Simulation summary

harmonic transition-state theory on optB88-vdW//rev-vdW-DF2 run on reaction Rh(CH2CHCH2)(CO)2* → Rh(CO)2* + CH2CHCH2* on Si-terminated MnP-type RhSi(011) (axes b < a < c) precovered with 7.6 CH3 per nm², lateral cell area: 1.58 nm² (remark: the same calculation in rev-vdW-DF2 missed its lab check on clean surfaces' barriers; the layer rearranges into a higher form than its reference, and a lower one may exist; the saddle has no imaginary mode on a rigid slab; the search may have missed a lower arrangement of the layer; may be too fast, as any rise to the separated fragments isn't counted) finished: decadic logarithm of the forward rate coefficient in s⁻¹ at 200 °C = 11.4, decadic logarithm of the forward rate coefficient in s⁻¹ at 300 °C = 11.8, decadic logarithm of the forward rate coefficient in s⁻¹ at 400 °C = 12.1
RPBE + transition-state theory with a kT/h prefactor run on SiO2 on Si0.75Ge0.25(001) coherently strained to Si, Si dangling bond (backed by two Si and one Ge, a centre of the Pb family) near the interface, 0.9 Å into the Si0.75Ge0.25 from interface 1, total charge 0, reaction: Si-F + H2O → Si-OH + HF (remark: one path at one site in one model; not checked against measurements) finished: zero-point-corrected log10 of the reverse reaction rate in s⁻¹ at 125 °C = 3.3, zero-point-corrected log10 of the reverse reaction rate in s⁻¹ at 400 °C = 7.4
spin-polarized r2SCAN+rVV10 on geometries relaxed without spin run on MFM capacitor at V = 0 (film: Pca21 Hf0.5Zr0.5O2 (001), both electrodes: NbN (111) with Nb termination), d = 8 cation planes, ordered cation sublattice, B1-phase NbN strained to be commensurate with the film, one domain, abrupt junctions, P referred to the cubic fluorite parent phase (remark: the same calculation in r2SCAN+rVV10 missed its lab check; an electrode reconstructed; electrons in the film probably pin an interface's barrier; includes any change in the interface's bonding) finished: change in electron Schottky barrier height on polarization reversal (P away from minus toward the electrode) = 0.54 eV
PBEsol ΔSCF on HSE06 geometries run on interface model of orthorhombic HfO2(100) on a-Al2O3, O atom (bonded to 2 Al at 1.73 to 1.83 Å and 1 Hf at 2.15 Å; 0.6 Å into the amorphous Al2O3 from the interface) in a stack (remark: atoms' shifts narrowly missed their lab check; one small model of the interface) finished: core-level shift (CLS) of O 1s from its mean binding energy at interior sites of the amorphous Al2O3 = -0.67 eV, initial-state ΔBE(O 1s) vs. mean line in the a-Al2O3 interior = -0.27 eV, final-state contribution to the O 1s core-level shift relative to the mean line inside the amorphous Al2O3 = -0.40 eV
rev-vdW-DF2 run on the reaction CH3CH(CH3)NC(CH2)NC(CH2)CH3* → CH3C(CH2)NC(CH2)NC(CH3)CH3* + H* on Al/Cu-terminated η2-CuAl(001) (axes b < c < a) finished: r(C···H) of the scissile bond in the transition structure = 1.88 Å, imaginary frequency of the transition state (magnitude, rigid slab) = 423 cm-1, Bader charge on the adsorbate in the transition state (net) = -1.82 e, ΔZPE‡ (forward) = -0.17 eV
rev-vdW-DF2//r2SCAN+rVV10 run on CoCl2(10-14) surface with one added formula unit of CoCl2, reaction Co* + 2 Cl* + 2 HCOOH(g) → Co(HCOO)2(g) + 2 HCl(g) at the added Co atom (originally bonded to 4 Cl), A = 1.49 nm² per surface cell (remark: r2SCAN+rVV10 missed its lab check on which materials etch; its electronic state is in doubt) finished: overall reaction energy per removed atom = 1.82 eV
r2SCAN with half a core hole run on non-crystalline Ga-Zn oxide of metal composition Ga:Zn = 1:5, O atom (neighbours Ga at 1.83 Å (which has 4 O), Zn at 1.96 Å (4 O), Zn at 1.99 Å (4 O), Zn at 2.44 Å (5 O)), defect-free quenched configuration #7, spectral broadening 1 eV, measured ZnO peak used as the energy calibration standard (remark: such values missed their lab check; a learned potential made the glass) finished: leading-edge position of the O K-edge XAS at σ_abs = 0.25 Mb = 531.96 eV, E_centroid (O K-edge XAS, 528–548 eV) = 538.91 eV, position of the 1st of 4 absorption peaks at the O K edge = 534.5 eV, position of the 2nd of 4 oxygen K-edge absorption peaks = 536.6 eV, E_peak (O K-edge absorption, peak 3 of 4) = 539.0 eV, oxygen K-edge absorption peak energy (4th of 4 peaks) = 545.4 eV
LAK on r2SCAN geometries run on non-crystalline In-Zn oxide of metal composition In:Zn = 5:1, In atom (bonded to 5 O at 2.04 to 2.23 Å) (the higher in coupling of 2 such), quenched, defect-free, sample ID 5 (remark: such values missed their lab check, which had only other elements; a learned potential made the glass) finished: C_Q(¹¹⁵In) = 131 MHz
harmonic transition-state theory on optB88-vdW//rev-vdW-DF2 run on reaction Cu(dmap)* → Cu(CH3N(CH2)CH2CH(CH3)O)* + H* on Al/Cu-terminated θ-CuAl2(101), dmap: 1-dimethylamino-2-propoxide (remark: the same calculation in rev-vdW-DF2 missed its lab check on barriers; the surface itself rearranges) finished: log10 of the site-normalized backward rate constant in s⁻¹ at unit coverages, 300 °C = -0.3
r2SCAN on r2SCAN+rVV10 geometries run on amorphous HfO2 bearing 6.7 fluorine atoms per square nanometer, surface O atom (bonded to 3 Hf, and to C of the adsorbate; 3.0 Å below the adsorbate-free surface's top heavy atom) beside intact adsorbed hexafluoroacetylacetone (enol), at a coverage of 0.84/nm² (remark: one small patch, and a learned potential made the glass; the surface is metastable, as it has a lower form; a bond of the surface opens) finished: atoms-in-molecules (AIM) charge on O in the ground state = -1.25 e, Bader charge of O with the core hole (hole charge included) = -0.75 e
r2SCAN on HSE06 geometries run on monoclinic zirconium(IV) oxide, complex formed by a scandium dopant on a zirconium site and a tantalum dopant on a zirconium site, charge +1, spin 1/2, about C1 symmetry, nucleus: O with 3 Zr at 2.06 to 2.16 Å, 2.75 Å from the atom with the most spin (remark: in a test radical the isotropic part was over 25% off the all-electron value) finished: a_iso(¹⁷O) = -8.47 MHz, uniaxial hyperfine constant b of the oxygen-17 nucleus (A∥ = a + 2b) = -8.45 MHz
hybrid DFT (HSE06) run on MgZnO2 (Pmc2_1), silicon dopant on an oxygen site, chemically ordered alloy, host site 2a with 2 Mg/2 Zn coordination, d_avg = 1.98 Å (remark: this charge state isn't settled) finished: closest silicon–oxygen distance, charge state +6 = 1.63 Å, off-center displacement of Si (charge state +6) = 1.83 Å, closest silicon–oxygen distance, charge state +5 = 1.64 Å, off-center displacement of Si (charge state +5) = 1.83 Å, closest silicon–oxygen distance, charge state +4 = 1.68 Å, off-center displacement of Si (charge state +4) = 1.90 Å
optB88-vdW//rev-vdW-DF2 run on formation of SiH3* and H* from SiH4* on the Ni/Si-terminated NiSi(111) slab with Cl preadsorbed at an areal density of 6.9 nm⁻², lateral cell area: 1.16 nm² (remark: the same calculation in rev-vdW-DF2 missed its lab check on clean surfaces' barriers; any barrier to entering the layer is left out) finished: transition-state energy referenced to the vapour-phase reactant = 0.19 eV
HSE06 on r2SCAN geometries run on Si (Fd-3m) substitutionally doped with 1.5×10²¹ cm⁻³ Ti (3.12 at.%), periodic dopants in charge state q = 0, undoped lattice parameters from r2SCAN, w/o SOC (remark: not checked against measurements) finished: ε̄ − EV of the second-lowest Ti d level in the conduction band = 2.03 eV, lower edge of the second-lowest Ti d resonance in the conduction band relative to the valence band maximum = 1.88 eV, upper edge of the second-lowest Ti d resonance in the conduction band relative to the VBM = 2.16 eV, occupation of the second-lowest conduction-band Ti d level = 0.0 %, share on Ti of the second-lowest Ti d level in the conduction band = 61 %
r2SCAN on r2SCAN+rVV10 geometries run on amorphous InGaZnO4, reaction Zn-O + NH3 → Zn-NH2 + H-O of one molecule with one Zn-O bond, at one 1.95 Å bond picked for a low transition state and for a low product, with the attacked Zn bonded to 4 O, and the leaving O to 2 Zn, 1 Ga and 1 In at angles of 90°, 104° and 157° to the bond (remark: not checked against measurements; a learned potential made the glass; other bonds change too; the search is unsure in glasses with a metal) finished: pre-reaction complex (PRC) formation energy from the free gas molecule and the empty glass host = -0.53 eV
DD-PBE0 on HSE06 geometries run on HfZrO4 (Pc), Ti on Hf's site next to interstitial H, polar orthorhombic phase, Hf and Zr in alternate (001) planes, charge 0, spin 1/2, about C1 symmetry, nucleus: Ti with 7 O at 2.08 to 2.36 Å and 1 H at 2.30 Å, part of the defect and with the most spin finished: local spin population from Voronoi analysis = 0.896 electrons